## Al2Cu2AuAgMn2 (P-4m2)
AM05 results
remark: doubtful: it includes the strain energy of another functional's geometry
energy of mixing from MnAuCuAl and MnAgCuAl in the F-43m structure: 1.619 meV/atom

## SrZrO3 (C2/c), (001) surface, 11.1 Å film
optB88-vdW results
ionization potential: 5.12 eV

## PdSnSe2, (11-20) film, about 8 Å thick (on the ordered crystal's own axes)
r²SCAN results
density of states within about 0.2 eV of the Fermi level: 0.606 states/eV per atom

## Pd2Ge (I4/mmm), Ga substituting for Ge, 1 in 8
r²SCAN results
lattice constant a: 4.153 Å
lattice constant c: 5.703 Å
mean distance from the doped site to its 8 nearest neighbours: 2.533 Å
change in volume per atom: -0.271 %